At the PBEsol level, a sheet of W2S3Se (remark: doubtful) shows an ionization potential of 5.37 eV.
According to PBE, Ti₃C₂Sn (P6₃/mmc) (cell parameters taken from Ti₃C₂Ge) has a density of states within about 0.4 eV of the Fermi level of 0.306 states/eV per atom.
According to PBEsol, NaLiB₂F₈ (Amm2) (-1% (010) biaxial strain) has a mean electron mass of 0.67 electron masses.
According to BLYP, In₂Al₂PAs₃ (R3m) (-1.6% (112̄0) biaxial strain) has a calculated band gap of 0.00 eV.
At the PBE level, Ta₆C₂N (P312) (+1.5% (0001) biaxial strain) shows a lattice constant a of 5.460 Å, a lattice constant c of 4.888 Å, a density of 14.79 g/cm³, a mean distance to the nearest neighbour of 2.190 Å, a shortest distance from Ta to its first shell of neighbours of 2.188 Å and a longest distance from Ta to its first shell of neighbours of 2.200 Å.
At the SevenNet-l3i5 (machine-learned potential) level, Ba₃HfSn₂O₉ (P3̄m1) shows an energy of formation of -2.60 eV per atom.
At the revPBE level, Mg₂PdZn (P4/mmm) shows a volume of 17.4 Å³ per atom.
At the r2SCAN+rVV10 level, WMoS4 (P-6m2) shows a hole mass (harmonic mean over directions) of 0.707 m_e.